Simulation summary

W(110) (clean surface), reaction [C6H6N]* + Si(OH)(OtBu)3 → OH* + [C6H6N]Si(OtBu)3* (Si(OH)(OtBu)3 = tris(tert-butoxy)(hydroxy)silane) at a full inhibitor layer of aniline (bound by aniline → C6H6N* + ½ H2; 2.7 per nm²), less one molecule per cell,, supercell area of 1.48 nm² by rev-vdW-DF2//r²SCAN+rVV10 (remark: not checked against measurements) => reaction energy (from the separated reactants to the adsorbed products) -0.48 eV